Computed values

Y-doped rutile TiO2 with 2 Y replacing Ti and 1 O vacancy per 8 formula units, lowest arrangement found, (101) film clamped to the lattice of SnO2, space group P1 by LDA (remark: not checked against measurements; the film keeps a shear from its dopants' order) → in-plane strain ε_a imposed through the basal lattice constant (tensile > 0) 0.61 %, in-plane strain imposed via lattice parameter c (positive = tensile) 2.96 %
Ga-doped rutile TiO2 with 2 Ga replacing Ti and 1 O vacancy per 8 formula units, lowest arrangement found, (101) film clamped to the lattice of MoO2, space group P1 by LDA (remark: not checked against measurements; for one orientation of the dopants; the film keeps a shear from its dopants' order) → in-plane strain ε_a imposed through the basal lattice constant (tensile > 0) 5.82 %, in-plane strain imposed via lattice parameter c (positive = tensile) -6.38 %